First-principles data

r²SCAN+rVV10 predicts that K2TcCl6 (Fm-3m, no. 225) has a density of 2.82 g/cm³, an energy above competing phases of -118 meV/atom and a cohesive energy of 3.53 eV/atom.